GGA-PBEsol gives In4AsP3 [Pm-3m] (-2% strain applied along the [110] axis) (remark: without LO-TO splitting) a highest zone-center phonon of 247 cm-1. SevenNet-l3i5 (machine-learned potential) gives Ti2CrH2 [I4/mmm] (remark: without LO-TO splitting) a highest zone-center phonon of 1648 cm-1.